formula	symmetry	method	remark	formation energy per atom [eV atom⁻¹]
monoclinic Cd5MgTe6	Pm, no. 6	PBEsol+D3(BJ)	-	-0.3
Zn8S3SeTe4	P3m1	LDA	doubtful: it includes the strain energy of another functional's geometry	-0.6
monoclinic Sb3SeTe2Y6	C2/m, no. 12	HSE06	-	-1.6
cubic MgNZr3	Pm-3m, no. 221	HSE06	doubtful: it includes the strain energy of another functional's geometry	-0.8
triclinic ordered CuIn0.5Al0.5S0.5Se1.5	P1, no. 1	MACE-MPA-0+D3(BJ) (machine-learned potential)	-	-0.6
triclinic B2O3PbS3Zr	P1, no. 1	PBEsol	-	-1.6
orthorhombic Al4C2MnV3Y2	Fmmm, no. 69	rMS-RPBEl	not the ground state; doubtful: it includes the strain energy of another functional's geometry	-0.4
AuAlS2	Pccm	rVV10	-	-0.8
rhombohedral Al5Ti	R-3c, no. 167	HSE06	doubtful: it includes the strain energy of another functional's geometry	-0.2
trigonal Al4AsB2Sb5	P3m1, no. 156	r2SCAN	-	0.0
Cs2CdO2	I4/mmm	mBEEF	-	-1.2
Rb2Ra2S2O	Cm	r2SCAN+D4	-	-1.8
TaSi	Pnma	HSE06	doubtful: it includes the strain energy of another functional's geometry	-0.5
tetragonal Au6In	P4/mmm, no. 123	r2SCAN	-	0.0
Ca2LaO2	R-3m	r2SCAN+D3(BJ)	-	-2.4
rhombohedral C3Ta2TiV	R3m, no. 160	LDA	doubtful: it includes the strain energy of another functional's geometry	-0.6
ScBr2Cl	P1	PET-OMat-S+D3(BJ) (machine-learned potential)	-	-2.2
LuZrZnCd	I4/mmm	MS-PBEl	-	-0.2
CaTiPt2Sn	I-4m2	r2SCAN+SOC	doubtful: it includes the strain energy of another functional's geometry	-0.9
orthorhombic CuLuSSe2Sr	Cmc2_1, no. 36	r2SCAN	-	-1.8
Ag2MnPbS4	I-42m	PBEsol	-	-0.3
monoclinic F5GeSb	C2/c, no. 15	LDA	doubtful: it includes the strain energy of another functional's geometry	-2.3
YAlSi	Cmcm	AM05	-	-0.5
trigonal BaBiO6P	P312, no. 149	MACE-MPA-0 (machine-learned potential)	-	-1.9